Computed values

Zr6WPt [I4/mmm], at 4.5 GPa / HSE / calculated VBM–CBM gap 0.00 eV
lanthanum pyrosilicate (La2Si2O7) [No. 12], on the lattice of La2Ti2O7 / HSE / calculated VBM–CBM gap 5.98 eV
Pt2AsTe [No. 187] / SCAN / calculated VBM–CBM gap 0.00 eV
Ga4Te3Se [No. 156], +1.5% shear strain between [0001] and [11-20] / GLLB-SC / calculated VBM–CBM gap 0.99 eV
MgZnS2 [No. 156], +3% uniaxial strain along [1-100] / RS-DDH / calculated VBM–CBM gap 3.99 eV
TaMoCSe2 [P3m1] / PBEsol+DMFT / calculated VBM–CBM gap 0.00 eV
ZrGa2Si [No. 123], on the lattice of ZrGa2Al / HSE / calculated VBM–CBM gap 0.00 eV
Ba2BeN2 [No. 139] / HSE / calculated VBM–CBM gap 1.60 eV